DFT results

formula & space group & system & method & remark & result \\
\hline
monoclinic HfO2 & P21/c & interstitial Co, net spin 0 μB at charge -1 and 1 μB at charge -2 & HSE06 hybrid DFT & a lower electronic state was found; one charge is never the lowest (negative U); one vibration describes it poorly; such values missed their lab check & Huang-Rhys parameter for charge state -1, from the relaxed geometry of charge state -2 78; 1D effective phonon energy ħΩ, charge -1, -1/-2 CCD 40 meV; 1D effective phonon energy ħΩ, charge -2, -1/-2 CCD 26 meV \\
low quartz (silicon(IV) oxide) & - & Cd at the Si position, net spin moment: 0 μB for charge 0, 1 μB for charge -1 & DD-r2SCAN & it has rearranged away from the named sites; a lower electronic state was found; one vibration describes it poorly; such values missed their lab check & Huang-Rhys parameter for charge state 0, from the relaxed geometry of charge state -1 80; 1D effective phonon energy ħΩ, charge 0, 0/-1 CCD 48 meV; Huang-Rhys parameter for charge state -1, from the relaxed geometry of charge state 0 230; 1D effective phonon energy ħΩ, charge -1, 0/-1 CCD 24 meV \\